- Mo$_{2}$SSe$_{7}$Ta$_{2}$ (space group Pm), Bi substituting for Se (Bi$_{\mathrm{Se}}$) (site 4 of 7), on 1 of 14 sublattice sites: r2SCAN (remark: doubtful: it includes the strain energy of another functional's geometry) substitution energy 2.24 eV
- RhSn2 (space group I4/mcm), Li substituting for Sn, 1 in 16: SevenNet-l3i5 (machine-learned potential) substitution energy -0.67 eV
- NiRh$_{4}$Sb$_{3}$Sr$_{2}$ (space group C222), Ag substituting for Rh (Ag$_{\mathrm{Rh}}$) (site 2 of 3), on 1 of 12 sublattice sites: HSE06 substitution energy 1.41 eV
- Sr2Ag4SnGe3 (space group C222), Li substituting for Ag (site 1 of 3), 1 in 12: HSE06 substitution energy -0.29 eV
- BiIn (space group P4/nmm), Te substituting for Bi (Te$_{\mathrm{Bi}}$), on 1 of 16 sublattice sites: PBEsol substitution energy -0.35 eV
- cubic antiperovskite Ca$_{3}$GeO (space group Pm$\bar{3}$m), Ti substituting for Ca (Ti$_{\mathrm{Ca}}$), on 1 of 24 sublattice sites: mBEEF (remark: doubtful: it includes the strain energy of another functional's geometry) substitution energy 1.93 eV
- V3Co (space group Pm-3n), Ru substituting for V, 1 in 24: SG4 (remark: doubtful: it includes the strain energy of another functional's geometry) substitution energy -0.02 eV
- 1T-Se$_{2}$Ti, As substituting for Ti (As$_{\mathrm{Ti}}$), on 1 of 9 sublattice sites: SevenNet-l3i5 (machine-learned potential) (remark: doubtful: it includes the strain energy of another functional's geometry) substitution energy 3.28 eV
- La5Rh2Ge (space group Fmmm), Ga substituting for Ge, 1 in 4: HSE06 (remark: doubtful: it includes the strain energy of another functional's geometry) substitution energy 0.74 eV
- CGaNb$_{2}$ MAX phase, S substituting for C (S$_{\mathrm{C}}$), on 1 of 8 sublattice sites: HSE06 (remark: doubtful) substitution energy 1.60 eV
- Ge$_{2}$NiRuTi$_{2}$ (space group Pmn2$_{1}$), Si substituting for Ge (Si$_{\mathrm{Ge}}$) (next to 1 Ni, 3 Ru and 5 Ti), on 1 of 8 sublattice sites: PET-MAD-S 1.6 (machine-learned potential) substitution energy -0.78 eV
- CCl$_{8}$Sc$_{5}$ (space group C2/m), S substituting for Cl (S$_{\mathrm{Cl}}$) (site 2 of 4), on 1 of 16 sublattice sites: mBEEF (remark: doubtful: it includes the strain energy of another functional's geometry) substitution energy 0.29 eV
- Al$_{6}$Ca$_{4}$O$_{13}$ (space group I$\bar{4}$3m), C substituting for Al (C$_{\mathrm{Al}}$), on 1 of 12 sublattice sites: WC (remark: doubtful: it includes the strain energy of another functional's geometry) substitution energy 6.79 eV
- BaO$_{3}$Ti (space group Pm), Ge substituting for O (Ge$_{\mathrm{O}}$) (next to 1 Ti), on 1 of 18 sublattice sites: SevenNet-l3i5 (machine-learned potential) substitution energy 8.14 eV
- Mg$_{2}$O$_{8}$Sn$_{5}$Zn (space group Pmm2), Li substituting for Mg (Li$_{\mathrm{Mg}}$) (site 2 of 2), on 1 of 4 sublattice sites: MACE-MPA-0 (machine-learned potential) (remark: doubtful: it includes the strain energy of another functional's geometry) substitution energy 0.77 eV
- Ca$_{4}$InSb (space group P4/mmm), Cd substituting for Sb (Cd$_{\mathrm{Sb}}$), on 1 of 4 sublattice sites: r²SCAN-L substitution energy 3.02 eV
- Ni2AgTe3 (space group P-3m1), I substituting for Te, 1 in 18: r2SCAN substitution energy 0.07 eV
- Mo2VReS8 (space group Cm), N substituting for S (site 6 of 8), 1 in 16: r²SCAN+D3(BJ) substitution energy 0.96 eV
- Be2CuGaS4 (space group I-42m), Sn substituting for Ga, 1 in 4: SevenNet-l3i5 (machine-learned potential) substitution energy 1.35 eV
- Al$_{2}$N$_{4}$ScY (space group R3m), Sr substituting for Y (Sr$_{\mathrm{Y}}$), on 1 of 4 sublattice sites: optPBE-vdW (remark: doubtful: it includes the strain energy of another functional's geometry) substitution energy 3.81 eV
- AlO$_{4}$W (space group C2/m), Be substituting for Al (Be$_{\mathrm{Al}}$), on 1 of 6 sublattice sites: LAK (remark: doubtful: it includes the strain energy of another functional's geometry) substitution energy 3.08 eV
- Hf$_{3}$SSe$_{7}$Zr (space group P3m1), Te substituting for Se (Te$_{\mathrm{Se}}$) (site 7 of 7), on 1 of 21 sublattice sites: r²SCAN+D3(BJ) substitution energy 0.93 eV
- PtRhV$_{6}$ (space group Pm$\bar{3}$), Ir substituting for Rh (Ir$_{\mathrm{Rh}}$), on 1 of 4 sublattice sites: r²SCAN+SOC substitution energy -0.83 eV
- NaCl-type MnN, Ag substituting for Mn (Ag$_{\mathrm{Mn}}$), on 1 of 16 sublattice sites: PBEsol (remark: not the ground state) substitution energy 4.44 eV
- AlRu$_{4}$Ta$_{3}$ (space group P4/mmm), Ge substituting for Al (Ge$_{\mathrm{Al}}$), on 1 of 4 sublattice sites: MS-PBEl (remark: doubtful: it includes the strain energy of another functional's geometry) substitution energy 1.20 eV
- Mg$_{2}$SeTe$_{3}$Zn$_{2}$ (space group Pm), Cl substituting for Se (Cl$_{\mathrm{Se}}$), on 1 of 4 sublattice sites: r2SCAN substitution energy 0.67 eV
- WC-type MoN (space group P-6m2), Na substituting for Mo, 1 in 27: r2SCAN (remark: doubtful) substitution energy -0.91 eV
- Pt$_{2}$Se$_{8}$SnTi (space group P$\bar{1}$), Sb substituting for Pt (Sb$_{\mathrm{Pt}}$), on 1 of 4 sublattice sites: LDA (remark: doubtful: it includes the strain energy of another functional's geometry) substitution energy 0.65 eV
- Ba2SrTeO6 (space group R-3), Na substituting for Ba, 1 in 8: PBEsol substitution energy 4.82 eV
- Al$_{5}$As$_{6}$In (space group C2), Ga substituting for In (Ga$_{\mathrm{In}}$), on 1 of 4 sublattice sites: PBEsol+D3 (remark: doubtful: it includes the strain energy of another functional's geometry) substitution energy -0.23 eV
- B$_{2}$S$_{5}$Sr$_{2}$ (space group P1), P substituting for S (P$_{\mathrm{S}}$) (site 5 of 5), on 1 of 20 sublattice sites: MACE-MPA-0 (machine-learned potential) substitution energy 2.42 eV
- NaO (space group P6$_{3}$/mmc), S substituting for O (S$_{\mathrm{O}}$), on 1 of 16 sublattice sites: optB88-vdW (remark: doubtful: it includes the strain energy of another functional's geometry) substitution energy 0.94 eV